compound	system	theory	remark	Hf 4f7/2 XPS binding energy referred to the vacuum level of the surface before adsorption and calibrated to a single measured peak [eV]
amorphous HfO₂ with 6.7 OH groups/nm²	surface Hf atom (bonded to 6 O, and to O of the adsorbate; 3.2 Å below the adsorbate-free surface's top heavy atom) beside intact adsorbed acetic acid, areal coverage of 0.84 per square nanometer	r2SCAN ΔSCF on r2SCAN+rVV10 geometries	its lab check passed, but had no case like this; one small patch, and a learned potential made the glass; its calibration, in a metal, may not carry over; less sure for a transition metal in a compound	20.91